First-principles data

A platinum–boron defect pair (Pt_Si–B_Si) in Si (global-minimum configuration found for each charge state) was studied in DD-r2SCAN, where its relaxation volume (charge +1, Fermi level at the valence band top) equals -19.0 Å³, its relaxation volume (charge +1, Fermi level at the conduction band bottom) equals -21.7 Å³, its slope of the formation energy with tensile biaxial strain in the (001) plane (charge +1, Fermi level at the valence band top) equals 148 meV/%, its slope of the formation energy with tensile strain under uniaxial stress along [110] (charge +1, Fermi level at the valence band top, minimum over orientations) equals 68 meV/% and its slope of the formation energy with tensile strain under uniaxial stress along [110] (charge +1, Fermi level at the valence band top, maximum over orientations) equals 71 meV/%.
Within r2SCAN+rVV10, 1.9 Br/nm² adsorbed on the initially bare 4H-SiC (11-20) surface (1.07 nm² supercell) is found to have a mean Bader charge (added Br bonded to 1 C) of -0.11 e and a mean Br-C bond length (added Br bonded to 1 C) of 1.978 Å.
Within r2SCAN, a freestanding (001) thin film (t = 2.14 nm) of Al3Ru2 in I4/mmm, No. 139 (15-atomic-layer slab, Al-terminated on both sides, unrelaxed spacing of 1.26 Å to the subsurface Ru layer, T = 300 K, transport along [010], projected onto atomic spheres) is found to have a share of the ballistic conductance (layer 7 from the top, Ru) of 16.0 % and a share of the ballistic conductance (layer 8 from the top, Al) of 0.8 %.
A surface O atom (bonded to Zr, and to Si of the adsorbate; 0.7 Å above the adsorbate-free surface's top heavy atom) beside the adsorbed product of the step SiCl3* → SiCl2* + Cl* (earlier: Si2Cl6 dissociates at its bond to SiCl3; SiCl3 = trichlorosilyl) on pristine monoclinic ZrO2(-111) (0.75 nm⁻² coverage) was studied in r2SCAN on r2SCAN+rVV10 geometries (remark: the product may have lower forms), where its Bader charge of O (ground state) equals -1.48 e and its Bader charge of O (with the core hole, counting its charge) equals -0.85 e.
Within RPBE, a single V atom adsorbed on the pristine β-Mo2N(001) surface (remark: the same calculation in r2SCAN+rVV10 missed its lab check on metal adatoms) is found to have an adsorption energy from the free atom (negative if bound) of -3.243 eV.
A vacancy–scandium defect pair (V_Ga–Sc_Ga) in GaN (charge -2, spin 1/2, about C1 symmetry, nucleus: Sc with 4 N at 1.94 to 2.17 Å, part of the defect, 4.59 Å from the atom with the most spin) was studied in HSE06 (remark: not checked against measurements; the sign means little, as η is near 1), where its quadrupole coupling eQVzz/h of ⁴⁵Sc equals 25.4 MHz and its field-gradient asymmetry η equals 0.91.
an interstitial H2 molecule in amorphous In-Ga-Zn oxide (In:Ga:Zn = 3:2:1) (mean over sites beside voids) was studied in HSE06 + transition-state theory with r2SCAN prefactors (remark: a learned potential made the glass; not checked against measurements), where its log10 of the lowest-barrier hop's rate per second (charge 0, H2 moves to another place, at 100 °C) equals -0.6, its log10 of the lowest-barrier hop's rate per second (charge 0, H2 moves to another place, at 250 °C) equals 3.2 and its log10 of the lowest-barrier hop's rate per second (charge 0, H2 moves to another place, at 400 °C) equals 5.2.
An O atom (of a hydroxyl; neighbours In at 2.06 Å (which has 5 O), In at 2.10 Å (6 O); H at 0.988 Å; 0.99 Å from the defect) at interstitial H (charge +1; as a hydroxyl; nearest metals In at 2.6 Å, In at 2.6 Å, Ga at 2.8 Å, Zn at 3.1 Å and In at 3.1 Å) in amorphous InGaZnO4 with a low mass density of 5.53 g cm⁻³ (1 eV line broadening, absolute energy scale set by the measured peak of ZnO) was studied in r2SCAN with a full core hole (remark: not checked against measurements; a learned potential made the glass; includes a lasting rearrangement of the glass), where its peak cross-section of the O K-edge absorption (1st of 4 peaks) equals 1.10 Mb, its peak cross-section of the O K-edge absorption (2nd of 4 peaks) equals 1.13 Mb, its peak cross-section of the O K-edge absorption (3rd of 4 peaks) equals 0.45 Mb and its peak cross-section of the O K-edge absorption (4th of 4 peaks) equals 0.40 Mb.
the nitrogen vacancy with an added hydrogen atom near the interface of Si3N4 deposited on the polar faces of GaN (N-face (000-1) GaN/a-Si3N4 interface 2, 1.4 Å into the Si3N4) was studied in HSE06 (remark: one site in one model; the passivant doesn't stay bonded at the defect; its depth differs with its charge), where its net spin moment (charge state +2) equals 0.00 μB, its length of the H atom's shortest bond, to N (charge state +2) equals 1.023 Å and its intrinsic atomic orbital (IAO) charge of the H atom (charge state +2) equals 0.31 e.
the first intermediate in the aqueous cleavage of the Si-Ge bond of SiF3-Ge(SiH3)3 (a cluster model of SiGe) by water (3 further explicit waters, in pure water, associative path; at this point: adduct) was studied in ωB97M-V/SMD//B3LYP-D4, where its Si-Ge Wiberg bond order (bond to the leaving group) equals 0.84, its intrinsic atomic orbital charge on the central Si equals 1.72 e, its intrinsic atomic orbital charge on the leaving Ge equals -0.39 e and its Si-O Wiberg bond order (new bond) equals 0.67.
Within ωB97M-V//ωB97X-D3(BJ), the gas-phase dissociative electron attachment e⁻ + CoFCl(tmeda) → CoF(tmeda)⁻ (as loosely held pieces) + Cl (tmeda: tetramethylethylenediamine) (remark: not checked against measurements) is found to have a thermochemical threshold energy at 0 K of 4.79 eV.
Within transition-state theory on PBEsol, a single Co adatom on a single pseudomorphic layer of Ru on Rh(111) (remark: not checked against measurements; the added element's arrangement is assumed) is found to have a rate per path of hopping in the easiest direction (25 °C) of 3.2e+07 s⁻¹, a rate per path of hopping in the easiest direction (100 °C) of 3.2e+08 s⁻¹, a rate per path of hopping in the easiest direction (250 °C) of 4.5e+09 s⁻¹ and a rate per path of hopping in the easiest direction (400 °C) of 1.9e+10 s⁻¹.
Al on Ti's site next to interstitial H in rutile TiO2 in P42/mnm (charge 0, atom: O with 2 Ti at 1.89 to 1.96 Å and 1 Al at 1.91 Å, 1.9 Å from the defect) was studied in PBEsol ΔSCF on r2SCAN geometries (remark: such values missed their lab check), where its core-level O 1s binding-energy shift (relative to the perfect crystal) equals 0.01 eV.
Within transition-state theory with Eckart tunneling on PBE0-D3(BJ)//ωB97X-D3(BJ), the gas-phase reaction Ta(CH3)3Cl2 + HCOOH → Ta(HCOO)(CH3)2Cl2 + CH4 (remark: the same calculation in ωB97M-V missed its lab check on rates) is found to have a log10 of the rate constant in cm³ molecule⁻¹ s⁻¹ (100 °C, high-pressure limit) of -17.1, a log10 of the rate constant in cm³ molecule⁻¹ s⁻¹ (200 °C, high-pressure limit) of -16.8, a log10 of the rate constant in cm³ molecule⁻¹ s⁻¹ (300 °C, high-pressure limit) of -16.5 and a log10 of the rate constant in cm³ molecule⁻¹ s⁻¹ (400 °C, high-pressure limit) of -16.3.
Within HSE06 on r2SCAN geometries, a Zn atom (bonded to 4 O; 3.10 Å from the defect) at an O vacancy with one H 2.8 Å away (charge -1; as H on metal; the missing O was bonded to 1 Ga and 2 Zn; the metals nearest to the vacant site are Zn at 1.5 Å, Ga at 1.6 Å, Zn at 1.9 Å, Zn at 3.2 Å and Zn at 3.5 Å) in amorphous gallium-zinc oxide (1:5 Ga:Zn) (remark: such values missed their lab check; a learned potential made the glass; metals trap two of the electrons, and in HSE06 such forms are almost never as stable as charge +1) is found to have a quadrupole coupling C_Q of ⁶⁷Zn of -18.1 MHz.
Hydrogen at an interstitial site (H_i) in ZnSe (charge -1, C2v symmetry, local vibrational mode: the 2nd highest of 3) was studied in r2SCAN (remark: the structure may be metastable in r2SCAN), where its share of the mode's kinetic energy (on the defect's H) equals 0.99 and its angle of the motion from a ⟨100⟩ direction (for the defect's H) equals 1 degrees.